Cl1 Cs2 H1 O1, (010) surface slab, film thickness ~9 Å, plane indexed on the ordered lattice, Rb replacing the outermost Cs atoms | HISS | calculated bandgap energy 5.38 eV